DFT (PBEsol) predicts that wurtzite AlAs(11-20) surface (16.2 Å slab) has a surface energy of 0.7 J/m2.

PBE+rVV10L gives the (010) surface of Mo2AsP (Pmc21) (19.2 Å film) (remark: doubtful: it includes the strain energy of another functional's geometry) a surface energy of 2.5 J/m2.